DFT results

Crystal	Space group	Functional	Average nearest-neighbor distance at the 4-coordinate Ge site [angstrom]
MgGeS₃	No. 15	DFT-r2SCAN	2.228